ZnCdSn6Te8 [No. 139] / HSE06 hybrid DFT (remark: doubtful: it includes the strain energy of another functional's geometry) / mixing energy relative to CdSn3Te4 and ZnSn3Te4 in the P4/mmm structure: -0.489 meV/atom